Calculated properties

Nb8C3N3 (C222); SCAN (remark: doubtful: it includes the strain energy of another functional's geometry); ΔH_mix relative to Nb4N3 (I4/mmm) and Nb4C3 (I4/mmm): 9.501 meV/atom
CN5Nb8 (No. 21); GGA-PBEsol (remark: doubtful: it includes the strain energy of another functional's geometry); ΔH_mix relative to Nb4N3 (I4/mmm) and Nb4C3 (I4/mmm): 1.976 meV/atom